Simulation summary

SiO2/4H-SiC(11-20), O vacancy (charge 0; 4.0 Å into the amorphous SiO2 from the interface; nearest its centre are Si at 1.3 Å, Si at 1.4 Å and O at 2.3 Å) in a stack by PBEsol on HSE06 geometries (remark: atoms' shifts narrowly missed their lab check; one small model of the interface) => defect-induced initial-state Si 2p CLS of a single atom at 1.3 Å from the centre of the defect -0.13 eV, defect-induced initial-state Si 2p CLS of a single atom at 1.4 Å from the centre of the defect -0.08 eV, defect-induced initial-state O 1s CLS of a single atom at 2.3 Å from the centre of the defect -0.01 eV, defect-induced initial-state O 1s CLS of a single atom at 2.4 Å from the centre of the defect 0.02 eV, initial-state ΔBE(O 1s) due to the defect (avg. of 2 atoms, lower ΔBE of 2 site types 2.5 Å from defect center) -0.01 eV, defect-induced chemical shift of the oxygen 1s binding energy (initial state, one atom, higher-valued of 2 environments at 2.5 Å from the defect centre) 0.08 eV
a-InGaZnO4 (low density, 4.75 g/cc), In atom (bonded to 5 O at 2.04 to 2.36 Å), melt-quench model no. 1, without defects by r2SCAN with semicore states (remark: such values missed their lab check, which had only other elements; a learned potential made the glass) => indium-115 quadrupolar coupling C_Q 278 MHz
CH3CH2CH2C_ads → CH3CH2CHC_ads + H_ads on aluminum-terminated Al3Ti(110) by harmonic transition-state theory on r2SCAN+rVV10//rev-vdW-DF2 (remark: the same calculation in rev-vdW-DF2 missed its lab check on barriers) => log₁₀ of the forward rate constant kf (s⁻¹) at 200 °C 8.2, log₁₀ of the forward rate constant kf (s⁻¹) at 300 °C 9.0, log₁₀ of the forward rate constant kf (s⁻¹) at 400 °C 9.6, common logarithm of the rate constant of the back reaction in s⁻¹ per site, at 300 °C and unit coverages 10.5
gas-phase reaction TeH(iPr) → TeH2 + propene by ωB97M-V//PBE0-D3(BJ) (remark: not checked against measurements) => molar enthalpy of reaction, Δ_rH_m, at 298 K 84.1 kJ mol⁻¹, reaction Gibbs energy, ΔrG, at T = 298 K and p = 1 bar 39 kJ mol⁻¹, reaction Gibbs energy, ΔrG, at T = 500 K and p = 1 bar 9 kJ mol⁻¹, reaction Gibbs energy, ΔrG, at T = 700 K and p = 1 bar -21 kJ mol⁻¹